Q: What does PBEsol give for RhBa3N3 in No. 63?
A: The crystal density is 6.50 g/cc and the density of states at the Fermi level is 0.51 per eV per atom.

Q: What does r2SCAN+rVV10 give for SeBr2Cl2 in No. 13?
A: The crystal density is 3.56 g/cc, the energy relative to competing phases is 15 meV atom⁻¹ and the cohesive energy is 1.98 eV atom⁻¹.

Q: What does r2SCAN give for Cu3SrSi in No. 129?
A: The crystal density is 5.81 g/cc, the energy relative to competing phases is 54 meV atom⁻¹, the cohesive energy is 3.83 eV atom⁻¹ and the density of states at the Fermi level is 0.49 per eV per atom.

Task: estimate the r2SCAN result for Sc2Ba2O5 in No. 55.
Answer: crystal density 5.24 g/cc, energy relative to competing phases 18 meV atom⁻¹ and cohesive energy 6.35 eV atom⁻¹